Simulation summary

Within HSE06 hybrid DFT, an N dangling bond (backed by three Ga) with S in place of the N near the interface of SiO2 on the polar faces of Al0.25Ga0.75N (1.1 Å into the Al0.25Ga0.75N from interface 2, the N face, (000-1), of Al0.25Ga0.75N against SiO2) (remark: one site in one model; not checked against measurements) is found to have a passivation reaction energy (negative if exothermic) exchanging atoms with orthorhombic S8 and N2 molecules (Fermi level at mid-gap of Al0.25Ga0.75N) of -0.95 eV.